DFT results

r2SCAN meta-GGA run on GdTl2 in #65 finished: Wulff shape elongation = 1.1, flatness of the Wulff polyhedron = 1.03, mean specific surface energy of the Wulff polyhedron = 0.751 J m-2, energy of formation of a 5 nm nanocrystal = -0.197 eV atom⁻¹, sphericity of the equilibrium crystal shape = 0.93
r2SCAN meta-GGA run on Ta4MoC4 in #87 finished: Wulff shape elongation = 1, flatness of the Wulff polyhedron = 1.02, Wulff area ratio A_{hkl}/A_total for the dominant form = 66 %, mean specific surface energy of the Wulff polyhedron = 2.08 J m-2, energy of formation of a 5 nm nanocrystal = -0.394 eV atom⁻¹, sphericity of the equilibrium crystal shape = 0.81
r2SCAN meta-GGA run on La6Pd13Zn4 in #229 finished: Wulff shape elongation = 1, flatness of the Wulff polyhedron = 1, mean specific surface energy of the Wulff polyhedron = 1.212 J m-2, energy of formation of a 5 nm nanocrystal = -0.640 eV atom⁻¹, sphericity of the equilibrium crystal shape = 0.98
r2SCAN meta-GGA run on MnCo2Ga3 in #123 finished: Wulff shape elongation = 1, flatness of the Wulff polyhedron = 1.039, mean specific surface energy of the Wulff polyhedron = 1.39 J m-2, energy of formation of a 5 nm nanocrystal = -0.034 eV atom⁻¹, sphericity of the equilibrium crystal shape = 0.91
r2SCAN+rVV10 run on CaMg8Cu4 in #139 finished: Wulff shape elongation = 1, flatness of the Wulff polyhedron = 1.04, Wulff area ratio A_{hkl}/A_total for the dominant form = 22 %, mean specific surface energy of the Wulff polyhedron = 1.058 J m-2, energy of formation of a 5 nm nanocrystal = 0.094 eV atom⁻¹, sphericity of the equilibrium crystal shape = 0.98
r2SCAN meta-GGA run on ZrGeSi in #63 finished: Wulff shape elongation = 1.01, flatness of the Wulff polyhedron = 1.22, Wulff area ratio A_{hkl}/A_total for the dominant form = 27 %, mean specific surface energy of the Wulff polyhedron = 1.389 J m-2, energy of formation of a 5 nm nanocrystal = -0.453 eV atom⁻¹, sphericity of the equilibrium crystal shape = 0.95
r2SCAN meta-GGA run on MgTe2O5 in #60 (remark: with most of the surface rearranged) finished: Wulff shape elongation = 1.068, flatness of the Wulff polyhedron = 1.49, Wulff area ratio A_{hkl}/A_total for the dominant form = 56 %, mean specific surface energy of the Wulff polyhedron = 0.46 J m-2, energy of formation of a 5 nm nanocrystal = -1.546 eV atom⁻¹, sphericity of the equilibrium crystal shape = 0.89
r2SCAN meta-GGA run on Y3Al4 in #71 finished: Wulff shape elongation = 1.13, flatness of the Wulff polyhedron = 1.07, Wulff area ratio A_{hkl}/A_total for the dominant form = 45 %, mean specific surface energy of the Wulff polyhedron = 1.145 J m-2, energy of formation of a 5 nm nanocrystal = -0.282 eV atom⁻¹, sphericity of the equilibrium crystal shape = 0.92
r2SCAN meta-GGA run on Y5Ga2Bi2 in #64 finished: Wulff shape elongation = 1.03, flatness of the Wulff polyhedron = 1.425, Wulff area ratio A_{hkl}/A_total for the dominant form = 37 %, mean specific surface energy of the Wulff polyhedron = 0.91 J m-2, energy of formation of a 5 nm nanocrystal = -0.687 eV atom⁻¹, sphericity of the equilibrium crystal shape = 0.90
r2SCAN+rVV10 run on YF3 in P-3c1 finished: Wulff shape elongation = 1, flatness of the Wulff polyhedron = 1.05, Wulff area ratio A_{hkl}/A_total for the dominant form = 41 %, mean specific surface energy of the Wulff polyhedron = 0.889 J m-2, energy of formation of a 5 nm nanocrystal = -4.439 eV atom⁻¹, sphericity of the equilibrium crystal shape = 0.92
r2SCAN+rVV10 run on NdDyTe2 in #160 finished: Wulff shape elongation = 1.03, flatness of the Wulff polyhedron = 1, Wulff area ratio A_{hkl}/A_total for the dominant form = 63 %, mean specific surface energy of the Wulff polyhedron = 0.80 J m-2, energy of formation of a 5 nm nanocrystal = -1.436 eV atom⁻¹, sphericity of the equilibrium crystal shape = 0.89
r2SCAN meta-GGA run on Sc11Ru4 in Fm-3m finished: Wulff shape elongation = 1, flatness of the Wulff polyhedron = 1, Wulff area ratio A_{hkl}/A_total for the dominant form = 40 %, mean specific surface energy of the Wulff polyhedron = 1.514 J m-2, energy of formation of a 5 nm nanocrystal = -0.181 eV atom⁻¹, sphericity of the equilibrium crystal shape = 0.97
r2SCAN meta-GGA run on GdBN2 in R-3c finished: Wulff shape elongation = 1, flatness of the Wulff polyhedron = 1.48, Wulff area ratio A_{hkl}/A_total for the dominant form = 28 %, mean specific surface energy of the Wulff polyhedron = 1.70 J m-2, energy of formation of a 5 nm nanocrystal = -1.433 eV atom⁻¹, sphericity of the equilibrium crystal shape = 0.94
r2SCAN meta-GGA run on Sc2S in P4/nmm finished: Wulff shape elongation = 1, flatness of the Wulff polyhedron = 1.56, Wulff area ratio A_{hkl}/A_total for the dominant form = 53 %, mean specific surface energy of the Wulff polyhedron = 0.764 J m-2, energy of formation of a 5 nm nanocrystal = -1.247 eV atom⁻¹, sphericity of the equilibrium crystal shape = 0.80
r2SCAN meta-GGA run on Sc3AsS in #62 finished: Wulff shape elongation = 1.09, flatness of the Wulff polyhedron = 1.199, Wulff area ratio A_{hkl}/A_total for the dominant form = 22 %, mean specific surface energy of the Wulff polyhedron = 1.03 J m-2, energy of formation of a 5 nm nanocrystal = -1.324 eV atom⁻¹, sphericity of the equilibrium crystal shape = 0.94
r2SCAN meta-GGA run on Sc5HfN5 in #12 finished: Wulff shape elongation = 1.03, flatness of the Wulff polyhedron = 1.04, Wulff area ratio A_{hkl}/A_total for the dominant form = 35 %, mean specific surface energy of the Wulff polyhedron = 1.428 J m-2, energy of formation of a 5 nm nanocrystal = -1.805 eV atom⁻¹, sphericity of the equilibrium crystal shape = 0.81